DFT results

| compound | symmetry | method | correction by AFQMC to the cohesive energy [eV per atom] |
|---|---|---|---|
| orthorhombic beryllium silicon nitride | Pna21 | AFQMC on cohesion (against r²SCAN) | 0.01 |